DFT results

We ran HSE06 on Mg2Sc6O (space group Fm-3m, cubic) (P = 3 GPa) and found that its calculated band gap is 0.0 eV. When InAl3STe5 (space group Cm) is calculated with BEEF-vdW, the harmonic mean of the directional hole effective masses is 0.403 m0. We ran HSE06 on CoRh6Au (space group P4/mmm) (remark: not the ground state) and found that its calculated band gap is 0.0 eV. When Mn2Co3Al (space group Cmmm) (+1% uniaxial strain along [001]) is calculated with PET-OMat-S (machine-learned potential), the E_strained − E_unstrained is 0.577 meV/atom and the uniaxial tensile stress (negative in compression) is 1.582 GPa. We ran PBE0 on Zr3PtS6Se2 (space group P3m1, trigonal) and found that its calculated band gap is 1.7 eV. When ZrSi2 (zirconium disilicide) (space group P6422, hexagonal) is calculated with HSE06, the calculated band gap is 0.0 eV. As measured, ZrSi2 (phase not stated) has a band gap of 0 eV (metallic, no gap). We ran SevenNet-0 (machine-learned potential) on SrCaSn2O6 (space group P4/mmm, tetragonal) and found that its V/N is 14 Å3/atom. We ran LDA on a two-dimensional structure of Mo2S2SeTe (biaxial in-plane strain ε = +2.4%) and found that its average electron effective mass is 0.48 m0.